We ran r2SCAN shifted to the HSE06 gap on Y3TaO7 in Cmcm and found that its direct absorption onset at α = 1 μm⁻¹ is 5.49 eV, its calculated blueshift of the absorption onset from the bandgap is 0.33 eV, its direct absorption onset at α = 10 μm⁻¹ is 5.99 eV, its linear absorption coefficient (direct transitions, 589 nm) is 0.00 per μm and its theoretical maximum power conversion efficiency of a 0.5 μm thick solar cell from direct absorption is 0.0 %. We ran r2SCAN+rVV10 shifted to the HSE06 gap on alpha-ThCl4 and found that its direct absorption onset at α = 1 μm⁻¹ is 5.52 eV, its calculated blueshift of the absorption onset from the bandgap is 0.12 eV, its direct absorption onset at α = 10 μm⁻¹ is 5.66 eV, its linear absorption coefficient (direct transitions, 589 nm) is 0.00 per μm and its theoretical maximum power conversion efficiency of a 0.5 μm thick solar cell from direct absorption is 0.0 %. When Sr3Lu(BO3)3 in #148 is calculated with r2SCAN shifted to the HSE06 gap, the direct absorption onset at α = 1 μm⁻¹ is 7.24 eV, the calculated blueshift of the absorption onset from the bandgap is 0.67 eV, the direct absorption onset at α = 10 μm⁻¹ is 7.68 eV, the linear absorption coefficient (direct transitions, 589 nm) is 0.00 per μm and the theoretical maximum power conversion efficiency of a 0.5 μm thick solar cell from direct absorption is 0.0 %. When RbLiZn3O4 in #8 is calculated with r2SCAN shifted to the HSE06 gap, the direct absorption onset at α = 1 μm⁻¹ is 3.45 eV, the calculated blueshift of the absorption onset from the bandgap is 0.02 eV, the direct absorption onset at α = 10 μm⁻¹ is 4.21 eV, the linear absorption coefficient (direct transitions, 589 nm) is 0.00 per μm and the theoretical maximum power conversion efficiency of a 0.5 μm thick solar cell from direct absorption is 1.5 %. When Cs3MnF5 in #140 is calculated with r2SCAN+U shifted to the HSE06 gap, the direct absorption onset at α = 1 μm⁻¹ is 6.12 eV, the calculated blueshift of the absorption onset from the bandgap is 0.78 eV, the direct absorption onset at α = 10 μm⁻¹ is 8.83 eV, the linear absorption coefficient (direct transitions, 589 nm) is 0.00 per μm and the theoretical maximum power conversion efficiency of a 0.5 μm thick solar cell from direct absorption is 0.0 %. We ran r2SCAN+U shifted to the HSE06 gap on Ce2O2BrCl in #99 and found that its direct absorption onset at α = 1 μm⁻¹ is 3.75 eV, its direct absorption onset at α = 10 μm⁻¹ is 6.58 eV and its linear absorption coefficient (direct transitions, 589 nm) is 0.00 per μm. When BaGeF6 in #166 is calculated with r2SCAN shifted to the HSE06 gap, the direct absorption onset at α = 1 μm⁻¹ is 9.12 eV, the calculated blueshift of the absorption onset from the bandgap is 0.47 eV, the direct absorption onset at α = 10 μm⁻¹ is 9.65 eV, the linear absorption coefficient (direct transitions, 589 nm) is 0.00 per μm and the theoretical maximum power conversion efficiency of a 0.5 μm thick solar cell from direct absorption is 0.0 %. When Li2LaInO4 in #121 is calculated with r2SCAN shifted to the HSE06 gap, the direct absorption onset at α = 1 μm⁻¹ is 4.73 eV, the calculated blueshift of the absorption onset from the bandgap is 0.07 eV, the direct absorption onset at α = 10 μm⁻¹ is 5.12 eV, the linear absorption coefficient (direct transitions, 589 nm) is 0.00 per μm and the theoretical maximum power conversion efficiency of a 0.5 μm thick solar cell from direct absorption is 0.0 %. When AgUVO6 in #14 is calculated with r2SCAN shifted to the HSE06 gap, the direct absorption onset at α = 1 μm⁻¹ is 3.41 eV, the calculated blueshift of the absorption onset from the bandgap is 0.04 eV, the direct absorption onset at α = 10 μm⁻¹ is 3.68 eV, the linear absorption coefficient (direct transitions, 589 nm) is 0.00 per μm and the theoretical maximum power conversion efficiency of a 0.5 μm thick solar cell from direct absorption is 1.6 %. When KMgIrCl6 in #163 is calculated with r2SCAN+rVV10 shifted to the HSE06 gap, the direct absorption onset at α = 1 μm⁻¹ is 3.93 eV, the calculated blueshift of the absorption onset from the bandgap is 0.03 eV, the direct absorption onset at α = 10 μm⁻¹ is 4.04 eV, the linear absorption coefficient (direct transitions, 589 nm) is 0.00 per μm and the theoretical maximum power conversion efficiency of a 0.5 μm thick solar cell from direct absorption is 0.1 %. We ran r2SCAN shifted to the HSE06 gap on Cs3PbHg2F9 in #164 and found that its direct absorption onset at α = 1 μm⁻¹ is 4.06 eV, its calculated blueshift of the absorption onset from the bandgap is 1.37 eV, its direct absorption onset at α = 10 μm⁻¹ is 4.11 eV, its linear absorption coefficient (direct transitions, 589 nm) is 0.00 per μm and its theoretical maximum power conversion efficiency of a 0.5 μm thick solar cell from direct absorption is 0.0 %. When RaY2CoO5 in Immm is calculated with r2SCAN+U shifted to the HSE06 gap, the direct absorption onset at α = 1 μm⁻¹ is 4.48 eV, the calculated blueshift of the absorption onset from the bandgap is 0.95 eV, the direct absorption onset at α = 10 μm⁻¹ is 5.17 eV, the linear absorption coefficient (direct transitions, 589 nm) is 0.00 per μm and the theoretical maximum power conversion efficiency of a 0.5 μm thick solar cell from direct absorption is 0.1 %. When C17H12ClNO5 in #2 is calculated with r2SCAN+rVV10 shifted to the HSE06 gap, the direct absorption onset at α = 1 μm⁻¹ is 3.80 eV, the calculated blueshift of the absorption onset from the bandgap is 0.12 eV, the direct absorption onset at α = 10 μm⁻¹ is 3.83 eV, the linear absorption coefficient (direct transitions, 589 nm) is 0.00 per μm and the theoretical maximum power conversion efficiency of a 0.5 μm thick solar cell from direct absorption is 0.3 %. When Sr3GaHO4 in #140 is calculated with r2SCAN shifted to the HSE06 gap, the direct absorption onset at α = 1 μm⁻¹ is 6.11 eV, the calculated blueshift of the absorption onset from the bandgap is 0.37 eV, the direct absorption onset at α = 10 μm⁻¹ is 6.21 eV, the linear absorption coefficient (direct transitions, 589 nm) is 0.00 per μm and the theoretical maximum power conversion efficiency of a 0.5 μm thick solar cell from direct absorption is 0.0 %. When Na2Ru(NO)(NO2)4(OH)·2H2O in #12 is calculated with r2SCAN shifted to the HSE06 gap, the direct absorption onset at α = 1 μm⁻¹ is 3.70 eV, the calculated blueshift of the absorption onset from the bandgap is 0.17 eV, the direct absorption onset at α = 10 μm⁻¹ is 4.28 eV, the linear absorption coefficient (direct transitions, 589 nm) is 0.00 per μm and the theoretical maximum power conversion efficiency of a 0.5 μm thick solar cell from direct absorption is 0.5 %. We ran r2SCAN+rVV10 shifted to the HSE06 gap on C16H18CdN12O2S2 in #2 and found that its direct absorption onset at α = 1 μm⁻¹ is 3.99 eV, its calculated blueshift of the absorption onset from the bandgap is 0.03 eV, its direct absorption onset at α = 10 μm⁻¹ is 4.04 eV, its linear absorption coefficient (direct transitions, 589 nm) is 0.00 per μm and its theoretical maximum power conversion efficiency of a 0.5 μm thick solar cell from direct absorption is 0.0 %.